Calculated properties

Task: estimate the HSE06 result for rhombohedral Ge$_2$S$_3$ in R-3, no. 148.
Answer: theoretical minimum direct band gap 1.017 eV

Q: What does r²SCAN give for tetragonal GaAlPd$_5$Ca in I4mm, no. 107?
A: The heat of formation is -0.75 eV per atom.

Q: What does HSE06 give for orthorhombic AlCu$_3$Nb in Cmcm, no. 63 (+0.75% uniaxial strain along [001])?
A: The density of states within about 0.2 eV of the Fermi energy is 0.341 states/eV per atom.

Task: estimate the SevenNet-l3i5 (machine-learned potential) result for tetragonal GaMoOF$_2$ in P4/mmm, no. 123.
Answer: lowest zone-centre optic mode frequency (negative when imaginary) -137.8 cm-1

Task: estimate the MS0 result for cubic Cu$_4$TiMg in F-43m, no. 216.
Answer: density of states within about 0.2 eV of the Fermi energy 0.493 states/eV per atom

Q: What does r²SCAN give for cubic SrB$_6$ in Pm-3m, no. 221 (-0.75% uniaxial strain along [110])?
A: The elastic strain energy is 0.454 meV/atom and the σ (uniaxial, tension positive) is -1.779 GPa.

Task: estimate the SCAN result for rutile VO$_2$ in P4$_2$/mnm, no. 136.
Answer: density of states within about 0.2 eV of the Fermi energy 0.451 states/eV per atom, electron spin polarization in an energy window around E$_F$ 100 % and largest single-site spin moment (m$_{max}$) 1.114 μB

Q: What does HSE06 give for orthorhombic Al$_5$Ni$_6$Ge in Cmmm, no. 65?
A: The volume per atom is 11.8 Å^3/atom.

Task: estimate the GGA-PBEsol result for trigonal MgP$_2$O$_6$ in P-31m, no. 162 (on the lattice of MgAs2O6).
Answer: elastic stiffness constant C$_{33}$ 142.6 GPa, elastic stiffness constant C$_{44}$ 42.49 GPa, Poisson's ratio from the Hill-averaged bulk and shear moduli 0.164, longitudinal sound velocity v$_l$ (polycrystalline) 7.433 km s⁻¹, speed of sound (shear waves, polycrystal) 4.713 km s⁻¹ and Θ$_D$ (elastic) 714.1 K

Task: estimate the r2SCAN+rVV10 result for monoclinic Ni$_3$Al$_3$Co$_2$ in Pm, no. 6 (on the lattice of Co2Pd3Ni3).
Answer: net magnetic moment μ 0.46 μB per atom

Q: What does GGA-PBEsol give for CoFePdNi in P2/m?
A: The mean bond length between the Co site and its 12 nearest neighbours is 2.560 angstrom.

Task: estimate the SCAN result for tetragonal Bi$_2$Pb$_4$O in I4/mmm, no. 139.
Answer: theoretical bandgap 0.00 eV

Task: estimate the MS1 result for orthorhombic NiCo$_3$Fe$_4$B$_4$ in Amm2, no. 38 (remark: doubtful: it includes the strain energy of another functional's geometry).
Answer: heat of formation -0.22 eV per atom

Q: What does r2SCAN+rVV10 give for Ni2B3 in P63/mmc?
A: The heat of formation is 0.04 eV per atom.

Task: estimate the PET-OMat-S (machine-learned potential) result for Cu2HgSnSeTe3 in Ama2.
Answer: heat of formation -0.18 eV per atom

Q: What does PBEsol+DMFT give for Fe2CoAlC in P4/mmm (at 6 GPa)?
A: The max. long-lived d moment (PM state) is 0.589 μB, the largest instantaneous d-shell magnetic moment is 1.789 μB and the ratio of the quasiparticle effective mass to the band mass is 1.807.

Q: What does GGA-PBEsol give for tetragonal GaCdCo$_2$Ir$_2$Ti$_2$ in P-4m2, no. 115?
A: The lowest zone-centre optic mode frequency (negative when imaginary) is 97.13 cm-1.

Q: What does MACE-MPA-0 (machine-learned potential) give for Cs3Ag3As2 in R-3m (remark: without LO-TO splitting)?
A: The highest optical phonon frequency at Γ is 228 cm-1.

Task: estimate the GGA-PBEsol result for orthorhombic AlHf$_3$As in Cmcm, no. 63.
Answer: volume per atom 20.4 Å^3/atom

Task: estimate the GGA-PBEsol result for cubic Pt$_7$V in Fm-3m, no. 225 (at 4 GPa).
Answer: theoretical bandgap 0.00 eV

Task: estimate the r²SCAN result for tetragonal AuRuSc$_2$ in P4$_2$/mmc, no. 131.
Answer: volume per atom 17.8 Å^3/atom

Task: estimate the non-SCC DFTB+LJ (tight binding) result for crystalline borazine (BNH$_2$) (at 1 GPa) (remark: doubtful).
Answer: CBM effective mass 8.68 mₑ

Task: estimate the HSE06 result for monoclinic NbP$_2$ in C2/m, no. 12 (+3% biaxial strain in the (001) plane, other dimensions held).
Answer: theoretical bandgap 0.00 eV

Task: estimate the GGA-PBEsol result for KCeRu2O6 in P4/mmm.
Answer: theoretical bandgap 0.00 eV

Task: estimate the r²SCAN result for orthorhombic Ni$_4$PdCoPt$_2$Si$_4$ in Amm2, no. 38 (-1% biaxial strain in the (001) plane).
Answer: volume per atom 12.1 Å^3/atom

Q: What does r²SCAN give for cubic TiMg$_6$O$_8$ in Fm-3m, no. 225 (-1% uniaxial strain along [001])?
A: The hole effective mass (harmonic mean over directions) is 1.988 mₑ, the elastic strain energy is 0.692 meV/atom and the σ (uniaxial, tension positive) is -2.252 GPa.

Q: What does r²SCAN give for tetragonal Ga$_3$Ni$_2$Co$_2$Hf in P-4m2, no. 115?
A: The theoretical bandgap is 0.00 eV.

Task: estimate the r2SCAN+rVV10 result for monoclinic AuAgS$_2$ in C2/m, no. 12.
Answer: heat of formation -0.16 eV per atom

Task: estimate the r2SCAN+rVV10 result for monoclinic NiCoRu$_6$Mo$_4$ in Cm, no. 8 (-1.5% uniaxial strain along [001]).
Answer: density of states within about 0.4 eV of the Fermi energy 0.984 states/eV per atom

Task: estimate the optB86b-vdW result for tetragonal RhTi$_2$ in I4/mmm, no. 139 (remark: doubtful: it includes the strain energy of another functional's geometry).
Answer: heat of formation -0.63 eV per atom

Task: estimate the rSCAN result for tetragonal PbFeGe in P4/mbm, no. 127 (remark: doubtful: it includes the strain energy of another functional's geometry).
Answer: energy relative to the Ima2 ordering -13.31 meV/atom

Task: estimate the AM05 result for tetragonal AlNa$_2$H$_5$ in P4/mmm, no. 123 (+2.4% biaxial strain in the (110) plane).
Answer: theoretical bandgap 1.69 eV